Simulation summary

Rb2UPuSe4 [P2/m, monoclinic] by hybrid DFT (HSE06) -> calculated band gap 0.83 eV
MnPS [P21/c, monoclinic] by DFT (r2SCAN) -> calculated band gap 0.00 eV
FeNi [P63/mmc, hexagonal] by DFT (r2SCAN) -> calculated band gap 0.00 eV
La2Rh3Al9 [Cmcm] by DFT (r2SCAN) -> calculated band gap 0.00 eV
C14H11N2NdO11 [P-1, triclinic] by hybrid DFT (HSE06) (remark: 4f levels left out) -> calculated band gap 3.81 eV
Na2Ni(SeO4)2 [P-1, triclinic] by hybrid DFT (HSE06) -> calculated band gap 4.81 eV
Gd2ZnO4 [C2/m] by hybrid DFT (HSE06) -> calculated band gap 4.58 eV
CsSiF5 [Imm2] by hybrid DFT (HSE06) -> calculated band gap 8.83 eV
CuTiSn2Se5 [Cmc21] by hybrid DFT (HSE06) -> calculated band gap 0.00 eV
Ta3MnFe8 [R3m] by DFT (r2SCAN) -> calculated band gap 0.00 eV
CaAg4Cl6 [Cm, monoclinic] by hybrid DFT (HSE06) -> calculated band gap 3.17 eV
RbTlClF [P3m1] by hybrid DFT (HSE06) -> calculated band gap 4.65 eV